Compound & Space group & System & Method & Remark & Result \\
\hline
IrPTe & #31 & temperature: 300 & Boltzmann equation in PET-MAD, on a structure that the potential relaxed and DFT didn't & - & MLIP-BTE ⟨κ$_{lat}$⟩ at 300 K 38.04 W m-1 K-1; κ$_{ph}$ at 300 K along the most thermally conductive direction, from the BTE using a machine learning potential (MLP) 45.51 W m-1 K-1; min. principal κ$_L$ (300 K, BTE, MLIP) 30.78 W m-1 K-1; κ$_L$ anisotropy (max/min) at 300 K from the phonon BTE with an ML potential 1.48; average lattice thermal conductivity without isotope scattering at 300 K from the Boltzmann transport equation with a machine-learned interatomic potential 40.23 W m-1 K-1; average phonon linewidth as a percentage of frequency at 300 K from a BTE calculation with a machine learning potential (MLP) 0.24 % \\
BNdO$_3$ & #167 & - & r²SCAN & 4f moments left out & total magnetic moment per atom 0.0 Bohr magnetons per atom \\
LiAl(CN2)2 & Pbcn & - & HSEsol & - & calculated min. direct gap 4.84 eV; mass density 2.44 g/cm³; energy relative to the most stable decomposition products 19 meV per atom \\
Cu$_2$MgNb$_2$O$_8$ & #12 & - & r²SCAN+U & - & maximum on-site magnetic moment 0.71 μ_B; magnetization 0.00 T; energy advantage of parallel spin alignment over the best alternative arrangement -8 meV per magnetic atom \\